First-principles data

[r2SCAN] Ta₂HfN₅ (space group #63): bulk modulus B0 = 226 GPa
[r2SCAN] Rh₃Tm₂Ge₅ (space group #15): bulk modulus B0 = 140 GPa
[r2SCAN+rVV10] Ru₂Ba₅O₉I₂ (space group #166): bulk modulus B0 = 37 GPa
[PBEsol] Au₂LuCsSb₂ (space group #194): bulk modulus B0 = 44 GPa
[r2SCAN+rVV10] Sn₂InCaN₂ (space group #164): bulk modulus B0 = 61 GPa
[r2SCAN] Mn₄GeAs₃ (space group #221): bulk modulus B0 = 81 GPa
[r2SCAN+rVV10] Cs4ZnSe3 (space group Pnma): bulk modulus B0 = 16 GPa
[r2SCAN] K2BiNbO6 (space group Pmc21): bulk modulus B0 = 110 GPa
[PBEsol] NbHfN₂ (space group #164): bulk modulus B0 = 292 GPa
[r2SCAN] Sr2La5Th5O18I3 (space group Cmcm): bulk modulus B0 = 52 GPa
[r2SCAN+rVV10] SnAu₆Pd₃ (space group #65): bulk modulus B0 = 169 GPa
[r2SCAN] Ga₂CuPN₄ (space group #31): bulk modulus B0 = 205 GPa